Computed values

MACE-MPA-0+D3(BJ) (machine-learned potential) predicts that ScVAs2Br2 [Pm] has a formation energy of -0.80 eV/atom.